RPBE//rev-vdW-DF2 run on the reaction Ru(Cp)* → Ru* + (Cp)* on Ru(10-11) (remark: the saddle has no imaginary mode on a rigid slab; the barrier may be too low, as DFT didn't follow the whole path; DFT didn't follow the whole path) finished: energy barrier for the surface reaction from the adsorbed initial state = 1.37 eV
optB88-vdW//rev-vdW-DF2 run on the reaction Ir(CH3CH(CH2)CH3)(CO)3* → Ir(CH3C(CH2)CH3)(CO)3* + H* on Al/Ir-terminated IrAl(110) (remark: the same calculation in rev-vdW-DF2 missed its lab check; further bonds break past the saddle) finished: energy barrier for the surface reaction from the adsorbed initial state = 0.66 eV
r²SCAN+rVV10//rev-vdW-DF2 run on reaction Mo(N(CH3)2)4* → Mo(CH3NCH2)(N(CH3)2)3* + H* on Si-terminated tetragonal MoSi2(112) precovered with 15.7 Si per nm², in-plane cell area 1.65 nm² (remark: the same calculation in rev-vdW-DF2 missed its lab check on clean surfaces' barriers; the surface itself rearranges; the layer rearranges into a lower form than its reference; an adsorbed state may be short-lived; the barrier may be too high, as the path starts above the reactants' lowest state; the search may have missed a lower arrangement of the layer; the layer is metastable) finished: energy barrier for the surface reaction from the adsorbed initial state = 1.37 eV
RPBE//rev-vdW-DF2 run on elementary step HCHO* → HCO* + H* at the Al/Sc-terminated (111) surface of Al3Sc finished: energy barrier for the surface reaction from the adsorbed initial state = 0.98 eV, saddle-point energy with respect to the gaseous reactant = -0.45 eV
r²SCAN+rVV10//rev-vdW-DF2 run on C2H5* fragmentation step giving CH3* + CH2* on an W(110) slab (remark: the same calculation in rev-vdW-DF2 missed its lab check) finished: energy barrier for the surface reaction from the adsorbed initial state = 1.25 eV
RPBE//rev-vdW-DF2 run on surface reaction NH2N_ads → NH2_ads + N_ads on single-crystal Ni(111) finished: energy barrier for the surface reaction from the adsorbed initial state = 0.96 eV
r²SCAN+rVV10//rev-vdW-DF2 run on reaction Co(acac)3* → Co(acac)2* + acac* on Al/Co-terminated CoAl(110), acac: acetylacetonate (remark: the same calculation in rev-vdW-DF2 missed its lab check; the energy of spin polarization is rev-vdW-DF2's; may be too high, as its change with spin is borrowed; DFT didn't follow the whole path; the slab's lower magnetic state isn't used) finished: energy barrier for the surface reaction from the adsorbed initial state = 0.67 eV, saddle-point energy with respect to the gaseous reactant = -2.14 eV
rev-vdW-DF2 run on the reaction CHC* → CH* + C* on Pt(111) (remark: this method missed its lab check) finished: energy barrier for the surface reaction from the adsorbed initial state = 0.67 eV
RPBE//rev-vdW-DF2 run on reaction Ti(cyclo[CCHCHCHCH])(N(CH3)2)3* → Ti(N(CH3)2)3* + cyclo[CCHCHCHCH]* on Si-terminated TiSi(210) (axes b < c < a) finished: energy barrier for the surface reaction from the adsorbed initial state = 0.86 eV
RPBE//rev-vdW-DF2 run on surface reaction SiH3N(CH3)2_ads → SiH2N(CH3)2_ads + H_ads on single-crystal Mo(110) (remark: it probably has a faster way to split) finished: energy barrier for the surface reaction from the adsorbed initial state = 0.06 eV, saddle-point energy with respect to the gaseous reactant = -1.69 eV
RPBE//rev-vdW-DF2 run on Al(C2H5)I(ads) → AlI(ads) + C2H5(ads) on γ-TiAl(110) with Al termination finished: energy barrier for the surface reaction from the adsorbed initial state = 0.44 eV
r²SCAN+rVV10//rev-vdW-DF2 run on reaction Ru(cyclo[CCHCHCHCH])(Cp)* → Ru(Cp)* + cyclo[CCHCHCHCH]* on Al-terminated RuAl(100) (remark: the same calculation in rev-vdW-DF2 missed its lab check) finished: energy barrier for the surface reaction from the adsorbed initial state = 0.73 eV